Compound  Space group  Case  Method  Remark  E_vac − E_CBM [eV]  expt.
α-quartz SiO2  -  (0001) surface, 9.1 Å film  DFT (PBEsol)  -  4.69  SiO2 (amorphous): electron affinity 0.9 eV (300 K, approximate)
orthorhombic SnZrS3  Pnma  (010) surface, 7.4 Å film  DFT (PBEsol)  -  4.50  -
orthorhombic GaAl2As3  Cmc2_1  (110) surface, 12.0 Å film  DFT (LDA)  -  4.10  -
SbBO3  -  P substitutional on Sb in a sheet, 1 in 6  r²SCAN+D3(BJ)  doubtful  2.30  -
monoclinic Lu2Ge2O7  C2/m  (110) surface, 5.4 Å film  HLE16  -  3.60  -
trigonal CoCl3  P-31m  ultrathin sheet, 4 layers  hybrid DFT (HSE06)  -  4.88  -
orthorhombic Mg2ZnO3  Cmmm  (010) surface, 6.4 Å film  N12-SX  -  2.06  -
SrCaO2  P4/mmm  (110) surface, 17.4 Å film  r²SCAN+D3(BJ)-ATM  -  0.74  -
Ga4AlP3As2  R3m  (11-20) surface, 3.9 Å film  DFT (LDA)  -  3.96  -
monoclinic K2PbSSe  P2_1/m  (010) surface, 8.6 Å film  HISS  -  1.36  -
orthorhombic IrSbS  Pca2_1  (100) surface, 9.0 Å film  hybrid DFT (HSE06)  -  4.50  -
monoclinic RhBr3  C2/m  ultrathin sheet, 1 layer  HSE06+D3  -  4.19  -
CdGaSbTe  R3m  (11-20) surface, 4.4 Å film  r²SCAN+D3(BJ)  -  3.56  -
rhombohedral Hg2Zn3Se3Te2  R3m  (11-20) surface, 8.5 Å film  hybrid DFT (HSE06)  -  3.93  -
HfZr2S6  R-3  sheet, 2 layers  DFT (LDA)  -  5.54  -
orthorhombic BiSbTe3  Pmn2_1  ultrathin sheet, 1 layer  TM  -  4.08  -